DFT results

(110)-oriented V4MoMn surface (P4/mmm, #123) by DFT-r2SCAN → work function Φ 4.61 eV
AcN (P63mc) by r²SCAN+rVV10 → magnetization M 0.00 μB per atom
NaNbS6 (Cc, #9) by the Bethe-Salpeter equation (on r²SCAN's bands) → BSE-calculated electron–hole binding energy of the lowest-lying spin-singlet exciton 0.577 eV, singlet–triplet energy gap ΔEST 180.3 meV, energy of the first non-dark singlet exciton relative to the lowest singlet 0.000 meV
(01-12)-oriented GeAs3S6 surface (R3, #146) by r²SCAN+rVV10 → specific surface energy 0.22 J m-2